DFT results

## isolated neutral Ag–Ir diatomic system, state: lowest found, energy reference: free atoms
scalar-relativistic LDA results
remark: not checked against measurements
pair potential V(r) at r = 0.9 Å: 428.8 eV
pair potential V(r) at r = 1 Å: 262.7 eV

## isolated neutral Na–Si diatomic system, state: lowest found, energy reference: free atoms
scalar-relativistic Hartree-Fock results
remark: not checked against measurements
pair potential V(r) at r = 2.4 Å: -0.674 eV

## isolated neutral Ag–W diatomic system, state: lowest found, energy reference: free atoms
scalar-relativistic Hartree-Fock results
remark: not checked against measurements
pair potential V(r) at r = 0.4 Å: 7808.4 eV
pair potential V(r) at r = 0.45 Å: 5390.6 eV
pair potential V(r) at r = 0.5 Å: 3811.9 eV
pair potential V(r) at r = 0.6 Å: 2058.8 eV
pair potential V(r) at r = 0.7 Å: 1180.0 eV
pair potential V(r) at r = 0.8 Å: 689.7 eV

## isolated neutral Pd–Pt diatomic system, state: lowest found, energy reference: free atoms
scalar-relativistic r2SCAN results
remark: not checked against measurements; lacks spin-orbit coupling, which matters here
pair potential V(r) at r = 1.8 Å: 3.377 eV
pair potential V(r) at r = 2 Å: -0.977 eV
pair potential V(r) at r = 2.2 Å: -2.395 eV

## isolated neutral N–Tc diatomic system, state: lowest found, energy reference: free atoms
scalar-relativistic r2SCAN results
remark: not checked against measurements
pair potential V(r) at r = 0.15 Å: 9895.0 eV
pair potential V(r) at r = 0.2 Å: 5828.2 eV
pair potential V(r) at r = 0.25 Å: 3681.1 eV
pair potential V(r) at r = 0.3 Å: 2410.4 eV
pair potential V(r) at r = 0.35 Å: 1635.2 eV
pair potential V(r) at r = 0.4 Å: 1148.7 eV

## isolated neutral Ar–Zn diatomic system, state: lowest found, energy reference: free atoms
scalar-relativistic PBE0 results
remark: not checked against measurements
pair potential V(r) at r = 1.1 Å: 54.37 eV
pair potential V(r) at r = 1.2 Å: 36.64 eV
pair potential V(r) at r = 1.3 Å: 24.78 eV
pair potential V(r) at r = 1.4 Å: 16.89 eV
pair potential V(r) at r = 1.5 Å: 11.66 eV
pair potential V(r) at r = 1.6 Å: 8.186 eV

## isolated neutral K–Cd diatomic system, state: lowest found, energy reference: free atoms
scalar-relativistic LDA results
remark: not checked against measurements
pair potential V(r) at r = 0.6 Å: 945.6 eV
pair potential V(r) at r = 0.7 Å: 552.4 eV
pair potential V(r) at r = 0.8 Å: 330.0 eV
pair potential V(r) at r = 0.9 Å: 206.4 eV
pair potential V(r) at r = 1 Å: 134.6 eV
pair potential V(r) at r = 1.1 Å: 90.27 eV

## isolated neutral Ta–Ta atom pair, state: lowest found, energy reference: free atoms
scalar-relativistic PBE0 results
remark: not checked against measurements
pair potential V(r) at r = 0.9 Å: 433.8 eV
pair potential V(r) at r = 1 Å: 254.8 eV

## isolated neutral H–Ge diatomic system, state: lowest found, energy reference: free atoms
scalar-relativistic r2SCAN results
remark: not checked against measurements
pair potential V(r) at r = 0.6 Å: 42.90 eV
pair potential V(r) at r = 0.7 Å: 25.67 eV
pair potential V(r) at r = 0.8 Å: 14.75 eV
pair potential V(r) at r = 0.9 Å: 7.823 eV
pair potential V(r) at r = 1 Å: 3.425 eV
pair potential V(r) at r = 1.1 Å: 0.661 eV

## isolated neutral He–Ni diatomic system, state: lowest found, energy reference: free atoms
scalar-relativistic ωB97M-V results
remark: not checked against measurements
pair potential V(r) at r = 0.25 Å: 762.9 eV
pair potential V(r) at r = 0.3 Å: 490.7 eV
pair potential V(r) at r = 0.35 Å: 327.5 eV
pair potential V(r) at r = 0.4 Å: 226.1 eV
pair potential V(r) at r = 0.45 Å: 161.0 eV
pair potential V(r) at r = 0.5 Å: 117.6 eV

## isolated neutral C–Ir diatomic system, state: lowest found, energy reference: free atoms
scalar-relativistic Hartree-Fock results
remark: not checked against measurements
pair potential V(r) at r = 0.5 Å: 708.0 eV
pair potential V(r) at r = 0.6 Å: 394.9 eV
pair potential V(r) at r = 0.7 Å: 223.8 eV

## an isolated pair of neutral Ca and Au atoms, lowest electronic state found, relative to the separate atoms
scalar-relativistic Hartree-Fock results
remark: not checked against measurements
pair potential V(r) at r = 0.3 Å: 9012.8 eV
pair potential V(r) at r = 0.35 Å: 6059.2 eV
pair potential V(r) at r = 0.4 Å: 4179.5 eV
pair potential V(r) at r = 0.45 Å: 2952.9 eV
pair potential V(r) at r = 0.5 Å: 2142.1 eV
pair potential V(r) at r = 0.6 Å: 1204.9 eV

## isolated neutral H–N diatomic system, state: lowest found, energy reference: free atoms
scalar-relativistic MP2 results
remark: not checked against measurements
pair potential V(r) at r = 0.25 Å: 140.6 eV
pair potential V(r) at r = 0.3 Å: 95.02 eV
pair potential V(r) at r = 0.35 Å: 64.85 eV
pair potential V(r) at r = 0.4 Å: 44.27 eV
pair potential V(r) at r = 0.45 Å: 29.96 eV
pair potential V(r) at r = 0.5 Å: 19.90 eV

## isolated neutral Ag–In diatomic system, state: lowest found, energy reference: free atoms
scalar-relativistic ωB97M-V results
remark: not checked against measurements
pair potential V(r) at r = 2.4 Å: -1.407 eV

## isolated neutral O–K diatomic system, state: lowest found, energy reference: free atoms
scalar-relativistic CCSD(T) results
remark: not checked against measurements
pair potential V(r) at r = 0.8 Å: 75.06 eV
pair potential V(r) at r = 0.9 Å: 43.31 eV
pair potential V(r) at r = 1 Å: 25.57 eV
pair potential V(r) at r = 1.1 Å: 15.58 eV
pair potential V(r) at r = 1.2 Å: 9.751 eV
pair potential V(r) at r = 1.3 Å: 6.072 eV

## an isolated pair of neutral V and Zn atoms, lowest electronic state found, relative to the separate atoms
scalar-relativistic Hartree-Fock results
remark: not checked against measurements
pair potential V(r) at r = 0.6 Å: 614.6 eV
pair potential V(r) at r = 0.7 Å: 353.2 eV
pair potential V(r) at r = 0.8 Å: 217.4 eV
pair potential V(r) at r = 0.9 Å: 139.4 eV
pair potential V(r) at r = 1 Å: 91.29 eV
pair potential V(r) at r = 1.1 Å: 60.03 eV

## isolated neutral Li–Si diatomic system, state: lowest found, energy reference: free atoms
scalar-relativistic LDA results
remark: not checked against measurements
pair potential V(r) at r = 0.25 Å: 694.7 eV
pair potential V(r) at r = 0.3 Å: 497.2 eV
pair potential V(r) at r = 0.35 Å: 367.6 eV
pair potential V(r) at r = 0.4 Å: 273.9 eV
pair potential V(r) at r = 0.45 Å: 205.0 eV
pair potential V(r) at r = 0.5 Å: 154.2 eV

## an isolated pair of neutral Rb and Ta atoms, lowest electronic state found, relative to the separate atoms
scalar-relativistic ωB97M-V results
remark: not checked against measurements
pair potential V(r) at r = 0.8 Å: 564.0 eV
pair potential V(r) at r = 0.9 Å: 352.1 eV
pair potential V(r) at r = 1 Å: 225.6 eV

## isolated neutral Ne–Mn diatomic system, state: lowest found, energy reference: free atoms
scalar-relativistic Hartree-Fock results
remark: not checked against measurements
pair potential V(r) at r = 2.6 Å: 0.355 eV
pair potential V(r) at r = 2.8 Å: 0.236 eV
pair potential V(r) at r = 3 Å: 0.156 eV
pair potential V(r) at r = 3.25 Å: 0.091 eV

## isolated neutral Ar–Au diatomic system, state: lowest found, energy reference: free atoms
scalar-relativistic LDA results
remark: not checked against measurements
pair potential V(r) at r = 0.7 Å: 649.6 eV
pair potential V(r) at r = 0.8 Å: 387.4 eV
pair potential V(r) at r = 0.9 Å: 236.0 eV
pair potential V(r) at r = 1 Å: 147.8 eV
pair potential V(r) at r = 1.1 Å: 94.66 eV
pair potential V(r) at r = 1.2 Å: 61.39 eV

## isolated neutral Xe–Pb diatomic system, state: lowest found, energy reference: free atoms
scalar-relativistic r2SCAN results
remark: not checked against measurements; lacks spin-orbit coupling, which matters here
pair potential V(r) at r = 3.25 Å: -0.122 eV

## an isolated pair of neutral Hg and Bi atoms, lowest electronic state found, relative to the separate atoms
scalar-relativistic ωB97M-V results
remark: not checked against measurements
pair potential V(r) at r = 1 Å: 430.2 eV
pair potential V(r) at r = 1.1 Å: 276.9 eV

## isolated neutral Se–Tl diatomic system, state: lowest found, energy reference: free atoms
scalar-relativistic ωB97M-V results
remark: not checked against measurements; lacks spin-orbit coupling, which matters here
pair potential V(r) at r = 1.8 Å: 4.330 eV
pair potential V(r) at r = 2 Å: -0.187 eV
pair potential V(r) at r = 2.2 Å: -1.954 eV

## an isolated pair of neutral Ti and Cd atoms, lowest electronic state found, relative to the separate atoms
scalar-relativistic Hartree-Fock results
remark: not checked against measurements; the basis may hold a barely bound electron too tightly
pair potential V(r) at r = 0.25 Å: 10827.6 eV